gaseous SbH2(NiPr2), name: (diisopropylamido)dihydridoantimony; ωB97X-D3(BJ); minimum Sb–H distance between central atom and ligand 1.707 angstrom; center-to-ligand d$_{max}$(Sb–H) 1.720 angstrom; Sb–N distance 2.011 angstrom; H–Sb–H angle 91 °; smallest angle between Sb–H and Sb–N bonds at the same Sb atom 94 °; widest H–Sb–N angle 98 °